DFT results

formula, system, functional, remark, "biaxial strain coefficient of the formation energy ((001) plane, tensile strain positive) in charge state +1, Fermi energy at the valence-band maximum [meV/%]", "slope of defect formation energy vs. tensile strain, uniaxial stress along [100], charge +1, Fermi level at the valence band edge [meV/%]"
ferroelectric orthorhombic hafnium oxide, "Y-Ta pair (YHf–TaHf), lowest-energy configuration for each charge state", r²SCAN, the supercell may bias an open shell's anisotropy; not checked against measurements, -64, -4